First-principles data

Ca3YS4 (Cmmm) | r²SCAN | 4d-projected electron count per Y site in the occupied bands: 2.1 | 3p-projected electron count per S site in the occupied bands: 5.2 | occupied S 3p band centre relative to EF: -4.84 eV
hexagonal Y3NiSn3Ge2 (P-62m, No. 189) | r²SCAN | DOS at EF: 0.55 per eV per atom